Calculations on monoclinic lanthanum disilicate (La2Si2O7) [C2/c, #15] with DFT-HSE06 yield a formation enthalpy of -3.31 eV atom⁻¹.

With r2SCAN+rVV10, we obtain for monoclinic Cu4O4STe [P21/c, #14] a formation enthalpy of -0.76 eV atom⁻¹.

With r2SCAN+rVV10, we obtain for monoclinic MgNiPtS4Zn [Pm, #6] a net magnetization of 0.00 μB/atom.

Calculations on tetragonal Al4Ni3 [I4/mmm, #139] with DFT-r2SCAN yield a net magnetization of 0.00 μB/atom.

With r2SCAN+U, we obtain for monoclinic Mn2O5W [Cc, #9] a volume per atom of 12.0 Å3/atom.

With DFT-r2SCAN, we obtain for tetragonal CuLi3Mn4P4 [P4/nmm, #129] a shear modulus of 43 GPa and a Young's modulus of 105 GPa.

Calculations on cubic AlO4V2 [Fd-3m, #227] with DFT-r2SCAN yield a ρ_calc of 4.57 g/cm3, an energy above the lowest-energy combination of other phases of -53 meV/atom, a cohesive energy of the solid of 6.30 eV atom⁻¹ and a DOS at E_F of 0.16 per eV per atom.

With r2SCAN+rVV10, we obtain for Bi7CoO6(BO3)4 [P1] a ρ_calc of 6.89 g/cm3, an energy above the lowest-energy combination of other phases of 139 meV/atom and a cohesive energy of the solid of 4.99 eV atom⁻¹.